DFT results

With EAM (force field), we obtain for tetragonal NiCo2W (I4/mmm) (remark: doubtful: it relaxed to a cell whose proportions differ from the given one's by over 8%) an elastic tensor component C11 of 171.2 GPa, an elastic tensor component C12 of 285.9 GPa, an elastic tensor component C13 of 178.0 GPa, an elastic tensor component C33 of 264.6 GPa and an elastic tensor component C44 of 95.38 GPa.

With PBEsol, we obtain for tetragonal SbTaO4 (I4_1/a) (remark: doubtful: the cell is unstable against strain in DFT) an elastic tensor component C11 of 139.0 GPa, an elastic tensor component C12 of 215.4 GPa, an elastic tensor component C13 of 59.24 GPa, an elastic tensor component C33 of 167.8 GPa and an elastic tensor component C44 of -62.55 GPa.

With PBEsol, we obtain for cubic AgCu2Ru (F-43m) (remark: doubtful: the cell is unstable against strain in DFT) an elastic tensor component C11 of 155.0 GPa, an elastic tensor component C12 of 179.8 GPa and an elastic tensor component C44 of 78.51 GPa.

With SevenNet-l3i5 (machine-learned potential), we obtain for hexagonal KIBr2 (P6_3/mmc) an elastic tensor component C11 of 6.86 GPa, an elastic tensor component C12 of 4.68 GPa, an elastic tensor component C13 of 7.66 GPa, an elastic tensor component C33 of 19.04 GPa and an elastic tensor component C44 of 0.24 GPa.

Calculations on Pb5S4Se (R3m) with MACE-MPA-0 (machine-learned potential) yield an elastic tensor component C11 of 48.62 GPa, an elastic tensor component C12 of 44.38 GPa, an elastic tensor component C13 of 6.00 GPa, an elastic tensor component C33 of 19.40 GPa and an elastic tensor component C44 of 12.27 GPa.

With EAM (force field), we obtain for tetragonal Ni2PdW (I-4m2) an elastic tensor component C11 of 116.0 GPa, an elastic tensor component C12 of 269.4 GPa, an elastic tensor component C13 of 167.0 GPa, an elastic tensor component C33 of 280.1 GPa and an elastic tensor component C44 of 64.64 GPa.

With PET-MAD-S 1.6+D3(BJ) (machine-learned potential), we obtain for SrNbOsGa (F-43m) (remark: doubtful: the cell is unstable against strain in DFT) an elastic tensor component C11 of 179.9 GPa, an elastic tensor component C12 of 111.0 GPa and an elastic tensor component C44 of -10.83 GPa.

Calculations on Heusler HfPd2Sn (Fm-3m) with PET-OMat-S (machine-learned potential) yield an elastic tensor component C11 of 141.2 GPa, an elastic tensor component C12 of 143.8 GPa and an elastic tensor component C44 of 64.97 GPa.

With SevenNet-0 (machine-learned potential), we obtain for tetragonal In6Pt (P4/mmm) an elastic tensor component C11 of 60.39 GPa, an elastic tensor component C12 of 45.29 GPa, an elastic tensor component C13 of 45.31 GPa, an elastic tensor component C33 of 60.90 GPa and an elastic tensor component C44 of -2.05 GPa.

With SOGGA, we obtain for CaSnN2 (I-42d) (remark: doubtful: the cell is unstable against strain in DFT) an elastic tensor component C11 of 249.8 GPa, an elastic tensor component C12 of 69.61 GPa, an elastic tensor component C13 of 78.46 GPa, an elastic tensor component C33 of 71.43 GPa and an elastic tensor component C44 of 55.82 GPa.

With HSE06, we obtain for cubic AlPtNiMn (F-43m) (remark: doubtful: the cell is unstable against strain in DFT) an elastic tensor component C11 of 72.61 GPa, an elastic tensor component C12 of 193.3 GPa and an elastic tensor component C44 of 101.8 GPa.

With LDA, we obtain for trigonal InB3P3As (P3m1) (remark: doubtful: the cell is unstable against strain in DFT) an elastic tensor component C11 of 238.4 GPa, an elastic tensor component C12 of 63.08 GPa, an elastic tensor component C13 of 18.30 GPa, an elastic tensor component C33 of 66.92 GPa and an elastic tensor component C44 of -36.70 GPa.